monoclinic HfO2 [P2_1/c, monoclinic], calcium–niobium defect pair (CaHf–NbHf), charge -2, spin 1/2, about C1 symmetry, nucleus: Hf with 7 O at 2.04 to 2.24 Å, 3.59 Å from the atom with the most spin
functional: DD-PBE0 on HSE06 geometries
remark: hardly checked against measurements for such a metal; the isotropic part lacks core polarization
A_iso(¹⁷⁷Hf): 5.25 MHz
¹⁷⁷Hf dipolar HFC A_dip (A∥ = A_iso + 2A_dip): 0.25 MHz